Computed values

At the DD-PBE0 on HSE06 geometries level, Cd on Ga's site next to Cd on Ga's site in wurtzite GaN in P63mc (charge -1, spin 1/2, about Cs symmetry, nucleus: Ga with 4 N at 1.92 to 1.96 Å, 4.59 Å from the atom with the most spin, mean of 2 alike) (remark: the isotropic part lacks core polarization) shows a Fermi contact term for ⁶⁹Ga of -18.8 MHz and a ⁶⁹Ga anisotropic hyperfine parameter b (A∥ = a + 2b) of 0.91 MHz.